{"compound": "Hf3ZrTa2N6", "space_group": "C2, monoclinic", "system": "uniaxial [001] strain of -1.2%", "method": "DFT-PBE", "longest distance from Hf to its first shell of neighbours [Å]": 2.288, "mean transverse strain [%]": 0.343}
{"compound": "ordered W0.5Mo0.5N", "space_group": "P63/mmc, hexagonal", "system": "(0001) in-plane biaxial strain of -0.8%", "method": "PET-MAD-S 1.6 (machine-learned potential)", "energy relative to the unstrained cell [meV/atom]": 2.323, "mean in-plane stress, positive in tension [GPa]": -4.773}
{"compound": "TiTaGe2Si2", "space_group": "F222, orthorhombic", "method": "DFT-PBE", "calculated band gap [eV]": 0.0}
{"compound": "MoRu2Ir2Al4", "space_group": "P3m1", "system": "+3% uniaxial strain along [0001]", "method": "DFT-PBEsol", "volume [Å³ per atom]": 17}